Simulation summary

When tetragonal Li2Au6In (space group No. 136) is calculated with r2SCAN meta-GGA, the density is 14.22 g/cm³, the signed distance to the hull of all other phases (positive above) is 17 meV atom⁻¹, the energy of cohesion is 3.26 eV per atom and the DOS at the Fermi level is 0.25 per eV per atom.